DFT results

wurtzite InN [P63mc] was studied in DFT (PBE), where its frequency of the lowest Γ-point optical mode (negative values denote imaginary frequencies) equals 84.18 1/cm.
Within r2SCAN meta-GGA, Ti2VCN2 [Imm2] (remark: doubtful: it includes the strain energy of another functional's geometry) is found to have a formation enthalpy of -1.46 eV per atom.